Computed values

PET-OMat-S (machine-learned potential) gives Pd₃AgCu₂ [P3̄m1] (strained +2.4% in shear between [112̄0] and [0001]) a lowest q = 0 optical phonon frequency ν_opt (minus sign if imaginary) of 44.15 cm⁻¹.
PET-OMAD-S (machine-learned potential) predicts that Sc₂PBi [P6₃/mmc] has a compression modulus of 79 GPa.